{"formula": "a-SiO2 slab with 4.1 surface OH per nm²", "case": "reaction O-H* + BCl3 → O-BCl2* + HCl, 1.45 nm² supercell", "xc": "r2SCAN+rVV10", "remark": "one patch of a glass that a learned potential made; the slab has a lower form", "H–Cl separation at the saddle point for the bond that forms [angstrom]": 1.82, "B–O separation at the saddle point for the bond that forms [angstrom]": 1.42, "d_TS(O–H) of the bond cleaved in the reaction [angstrom]": 1.05, "d_TS(B–Cl) of the bond cleaved in the reaction [angstrom]": 2.25, "minimum possible magnitude of the transition state's imaginary frequency [1/cm]": 158, "ΔE_ZPE of the transition state with respect to the isolated reactants [eV]": -0.06}
{"formula": "amorphous MoO3 with 4.1 OH per nm² (a model of molybdenum's native oxide)", "case": "reaction O-H* + HfCpCl3 → O-Hf(C5H5)Cl2* + HCl (HfCpCl3 = trichloro(cyclopentadienyl)hafnium), 1.46 nm² cell", "xc": "r2SCAN+rVV10", "remark": "one patch of a glass that a learned potential made", "H–Cl separation at the saddle point for the bond that forms [angstrom]": 1.31, "Hf–O separation at the saddle point for the bond that forms [angstrom]": 2.26, "d_TS(O–H) of the bond cleaved in the reaction [angstrom]": 1.85, "d_TS(Hf–Cl) of the bond cleaved in the reaction [angstrom]": 2.82, "minimum possible magnitude of the transition state's imaginary frequency [1/cm]": 132, "ΔE_ZPE of the transition state with respect to the isolated reactants [eV]": -0.07}
{"formula": "Cl-covered Ge(110)", "case": "reaction H(g) + Cl* → HCl(g) (abstraction by a radical) at a surface Ge atom, 1.36 nm² surface cell", "xc": "r2SCAN+rVV10", "remark": "includes the strain of a crowded layer", "R(H-Cl) in the transition-state geometry, new bond [angstrom]": 2.09, "d(Ge–Cl) at the TS (bond cleaved) [angstrom]": 2.19, "lower-bound estimate of the transition structure's imaginary frequency [1/cm]": 345}
{"formula": "hydroxylated rutile SnO2(110) at terminal and bridging OH coverages of 4.7 and 4.7 per nm²", "case": "reaction O-H* + ZnCl2 → O-ZnCl* + HCl (first ligand exchange), 1.29 nm² surface cell", "xc": "r2SCAN+rVV10", "remark": "sensitive to the slab's thickness", "R(H-Cl) in the transition-state geometry, new bond [angstrom]": 1.38, "R(Zn-O) in the transition-state geometry, new bond [angstrom]": 2.03, "d(O–H) at the TS (bond cleaved) [angstrom]": 1.53, "d(Zn–Cl) at the TS (bond cleaved) [angstrom]": 2.49, "lower-bound estimate of the transition structure's imaginary frequency [1/cm]": 186}
{"formula": "TiN(111), with a full layer of O in the places of the next N, and H on one O in three", "case": "reaction O-H* + HfCp2Cl2 → O-Hf(C5H5)2Cl* + HCl (HfCp2Cl2 = dichlorobis(cyclopentadienyl)hafnium), 0.93 nm² cell", "xc": "r2SCAN+rVV10", "H–Cl separation at the saddle point for the bond that forms [angstrom]": 1.70, "Hf–O separation at the saddle point for the bond that forms [angstrom]": 2.35, "d_TS(O–H) of the bond cleaved in the reaction [angstrom]": 1.06, "d_TS(Hf–Cl) of the bond cleaved in the reaction [angstrom]": 3.33, "minimum possible magnitude of the transition state's imaginary frequency [1/cm]": 56, "ΔE_ZPE of the transition state with respect to the isolated reactants [eV]": -0.04}
{"formula": "H-terminated Si(001)-(2×1) except at the reaction site", "case": "reaction H* + Cl* → HCl(g) (recombinative desorption) at neighbouring atoms of two dimers in one row (Si-H and Ge-Cl), 2.36 nm² surface cell", "xc": "r2SCAN+rVV10", "remark": "the saddle may be that of another motion", "R(H-Cl) in the transition-state geometry, new bond [angstrom]": 1.29, "d(Si–H) at the TS (bond cleaved) [angstrom]": 4.35, "d(Ge–Cl) at the TS (bond cleaved) [angstrom]": 2.94, "lower-bound estimate of the transition structure's imaginary frequency [1/cm]": 122}
{"formula": "Si(111), with one OH on each top Si atom", "case": "reaction O-H* + MoO2Cl2 → O-MoO2Cl* + HCl (first ligand exchange), 1.15 nm² surface cell", "xc": "r2SCAN+rVV10", "R(H-Cl) in the transition-state geometry, new bond [angstrom]": 1.45, "R(Mo-O) in the transition-state geometry, new bond [angstrom]": 1.97, "d(O–H) at the TS (bond cleaved) [angstrom]": 1.36, "d(Mo–Cl) at the TS (bond cleaved) [angstrom]": 2.64, "lower-bound estimate of the transition structure's imaginary frequency [1/cm]": 712}
{"formula": "amorphous WO3 with 4.1 OH/nm² (model of the native oxide on W)", "case": "reaction O-H* + HfCp2Cl2 → O-Hf(C5H5)2Cl* + HCl (HfCp2Cl2 = dichlorobis(cyclopentadienyl)hafnium), 1.46 nm² supercell", "xc": "r2SCAN+rVV10", "remark": "a structure isn't fully relaxed; one patch of a glass that a learned potential made", "H–Cl separation at the saddle point for the bond that forms [angstrom]": 1.51, "Hf–O separation at the saddle point for the bond that forms [angstrom]": 2.15, "d_TS(O–H) of the bond cleaved in the reaction [angstrom]": 1.28, "d_TS(Hf–Cl) of the bond cleaved in the reaction [angstrom]": 3.67, "minimum possible magnitude of the transition state's imaginary frequency [1/cm]": 525, "ΔE_ZPE of the transition state with respect to the isolated reactants [eV]": -0.13}
{"formula": "a-TiO2 slab with 4.1 surface OH per nm²", "case": "reaction O-H* + HfCl4 → O-HfCl3* + HCl, 1.46 nm² supercell", "xc": "r2SCAN+rVV10", "remark": "one patch of a glass that a learned potential made", "H–Cl separation at the saddle point for the bond that forms [angstrom]": 1.43, "Hf–O separation at the saddle point for the bond that forms [angstrom]": 2.10, "d_TS(O–H) of the bond cleaved in the reaction [angstrom]": 1.42, "d_TS(Hf–Cl) of the bond cleaved in the reaction [angstrom]": 3.12, "minimum possible magnitude of the transition state's imaginary frequency [1/cm]": 336, "ΔE_ZPE of the transition state with respect to the isolated reactants [eV]": -0.08}
{"formula": "hydroxylated (-111) surface of monoclinic HfO2, bearing 2.3 terminal and 2.3 bridging OH groups per square nanometre", "case": "reaction (O)2HfCl2* + H2O → (O)2HfCl(OH)* + HCl (co-reactant's ligand exchange; following O-H* + HfCl4 → O-HfCl3* + HCl and then O-H* + O-HfCl3* → (O)2HfCl2* + HCl; the grafted Hf is bonded to two O of the surface), 1.31 nm² surface cell", "xc": "r2SCAN+rVV10", "remark": "the reference surface relaxed to a lower form; the saddle covers only part of the step", "R(H-Cl) in the transition-state geometry, new bond [angstrom]": 1.83, "R(Hf-O) in the transition-state geometry, new bond [angstrom]": 2.14, "d(O–H) at the TS (bond cleaved) [angstrom]": 1.03, "transition-state interatomic distance of the Hf–Cl bond broken in the reaction, smaller of two values [angstrom]": 2.65, "transition-state interatomic distance of the Hf–Cl bond broken in the reaction, larger of two values [angstrom]": 3.54, "lower-bound estimate of the transition structure's imaginary frequency [1/cm]": 61}
{"formula": "hydroxylated β-Ga2O3(010) with a terminal-OH coverage of 5.8 per nm² and a bridging-OH coverage of 5.8 per nm²", "case": "reaction O-H* + SnCl4 → O-SnCl3* + HCl (first ligand exchange), 1.37 nm² surface cell", "xc": "r2SCAN+rVV10", "remark": "the saddle covers only part of the step", "R(H-Cl) in the transition-state geometry, new bond [angstrom]": 1.71, "R(Sn-O) in the transition-state geometry, new bond [angstrom]": 2.03, "d(O–H) at the TS (bond cleaved) [angstrom]": 1.08, "d(Sn–Cl) at the TS (bond cleaved) [angstrom]": 3.42, "lower-bound estimate of the transition structure's imaginary frequency [1/cm]": 45}
{"formula": "4H-SiC(0001), with one OH on each top Si atom", "case": "reaction O-H* + HfCl4 → O-HfCl3* + HCl (first ligand exchange), 0.98 nm² surface cell", "xc": "r2SCAN+rVV10", "remark": "on the hexagonally stacked one of this polytype's two terraces", "R(H-Cl) in the transition-state geometry, new bond [angstrom]": 1.67, "R(Hf-O) in the transition-state geometry, new bond [angstrom]": 2.15, "d(O–H) at the TS (bond cleaved) [angstrom]": 1.11, "d(Hf–Cl) at the TS (bond cleaved) [angstrom]": 3.18, "lower-bound estimate of the transition structure's imaginary frequency [1/cm]": 52}
{"formula": "hydroxylated monoclinic ZrO2(-111), with 4.5 bridging OH per nm², carrying the product of O-H* + MoO2Cl2 → O-MoO2Cl* + HCl", "case": "reaction MoO2Cl* + H2 → MoHO2* + HCl, 1.33 nm² supercell", "xc": "r2SCAN+rVV10", "remark": "the precursor's own reaction is doubtful", "H–Cl separation at the saddle point for the bond that forms [angstrom]": 1.43, "Mo–H separation at the saddle point for the bond that forms [angstrom]": 1.82, "H-H distance at the transition state, for a bond that the reaction breaks [angstrom]": 1.18, "d_TS(Mo–Cl) of the bond cleaved in the reaction [angstrom]": 2.99, "minimum possible magnitude of the transition state's imaginary frequency [1/cm]": 168, "ΔE_ZPE of the transition state with respect to the isolated reactants [eV]": 0.07}
{"formula": "hydroxylated wurtzite ZnO(10-10), with 3.0 terminal OH, 3.0 bridging OH and 3.0 H2O per nm²", "case": "reaction O-H* + TiCl4 → O-TiCl3* + HCl (first ligand exchange), 1.34 nm² surface cell", "xc": "r2SCAN+rVV10", "remark": "other bonds change too", "R(H-Cl) in the transition-state geometry, new bond [angstrom]": 1.39, "R(Ti-O) in the transition-state geometry, new bond [angstrom]": 1.80, "d(O–H) at the TS (bond cleaved) [angstrom]": 1.47, "d(Ti–Cl) at the TS (bond cleaved) [angstrom]": 2.90, "lower-bound estimate of the transition structure's imaginary frequency [1/cm]": 216}
{"formula": "H-terminated Ge(001)-(2×1) except at the reaction site", "case": "reaction H* + Cl* → HCl(g) (recombinative desorption) at the two atoms of one dimer (Ge-H and Sn-Cl), 2.56 nm² surface cell", "xc": "r2SCAN+rVV10", "R(H-Cl) in the transition-state geometry, new bond [angstrom]": 1.45, "d(Ge–H) at the TS (bond cleaved) [angstrom]": 2.03, "d(Sn–Cl) at the TS (bond cleaved) [angstrom]": 2.80, "lower-bound estimate of the transition structure's imaginary frequency [1/cm]": 179}